Within HSE06, triclinic Bi4La2O9 (space group #1) is found to have a calculated min. direct gap of 3.32 eV. tetragonal In36Au17Pd (space group #123) was studied in r²SCAN, where its mass density equals 9.94 g/cm3, its energy relative to the most stable decomposition products equals -1 meV per atom, its cohesive energy equals 3.08 eV atom⁻¹ and its D(EF) equals 0.36 per eV per atom. hexagonal Hf2ScHgN2(10-12) (space group #194) was studied in r²SCAN, where its work function Φ equals 3.59 eV. cubic Pd7Se6 (space group #221) was studied in r²SCAN, where its total magnetic moment per atom equals 0.00 μB/atom.